Crystal	Space group	System	Functional	Remark	Result
triclinic RuP$_4$	-	neutral phosphorus vacancy (site 6 of 6), 30-atom cell, P-rich	PW91	doubtful: it includes the strain energy of another functional's geometry	defect formation enthalpy ΔH$_f$ 3.3 eV
Ta$_2$SiGe	#44	antimony-on-silicon substitution, 1 in 8	DFT-PBE	-	substitution energy E$_{sub}$ 1.3 eV
In$_4$AsP$_3$	#215	-	DFT-PBE	-	highest Gamma-point phonon wavenumber of the calculated cell 297.1 1/cm; mixing energy relative to InP and InAs in the F$\bar{4}$3m structure 5.572 meV per atom
Na4H3F	P4/mmm	(110) surface, 11.8 Å film	DFT-PBEsol	-	z$_{max}$ − z$_{min}$ of the slab's atomic positions 9.617 Å; minimum atomic pair distance r$_{min}$ 2.314 Å
CuBiSCl$_2$	#63	(100) surface plane, 4.0 Å film	DFT-PBE	-	ionization energy 6.0 eV
CsRbPdCl$_6$	#216	-	DFT (LDA)	doubtful: it includes the strain energy of another functional's geometry	enthalpy of formation -1.5 eV per atom
SnSi$_3$H	-	free-standing 2D crystal, with F for the outermost H	DFT-PBEsol	-	mean nearest-neighbor separation 2.122 Å; vertical height h between the lowest and highest atoms 14.59 Å; d$_{NN}$ between a substituted site and the rest of the film 1.609 Å
L12 PtNi3	Pm-3m	(111) surface, 10.6 Å film	DFT-r2SCAN	-	magnetic moment per atom 0.8 μB per atom
PdNi	#166	(11$\bar{2}$0) surface plane, 9.4 Å film	DFT-PBE	-	workfunction 4.6 eV
ZrSeTe	-	Y substituting for Zr in a sheet, 8.33% Y	DFT-PBEsol	-	vertical height h between the lowest and highest atoms 3.457 Å; average distance from the dopant site to its 6 nearest neighbors 2.909 Å; per-atom area change ΔA/A$_0$ 1.431 %
WMoSe4	Pmma	sheet, 4 layers	MACE-MPA-0+D3(BJ) (machine-learned potential)	-	cleaving energy 0.5 J m⁻²
Ca$_4$Te$_3$Se	#221	neutral tellurium antisite on the calcium site (next to 6 Te), 32-atom cell	DFT-PBEsol	-	average outward displacement of the defect's nearest neighbors 0.027 Å; maximum host-atom displacement 0.176 Å